- amorphous InGaZnO4, O atom (of a hydroxyl; neighbours Ga at 2.02 Å (which has 6 O), In at 2.23 Å (5 O), In at 2.48 Å (5 O); H at 0.981 Å; 0.98 Å from the defect) at interstitial H (charge +1; as a hydroxyl; nearest metals In at 2.3 Å, Ga at 2.4 Å, In at 2.5 Å, Ga at 2.6 Å and Ga at 2.9 Å): LAK with a full core hole on r²SCAN geometries (remark: such values missed their lab check; a learned potential made the glass) defect-induced shift of the same atom's O K-edge onset 2.08 eV, centre-of-gravity shift of the O K-edge absorption spectrum with respect to the same atom in the defect-free cell 1.11 eV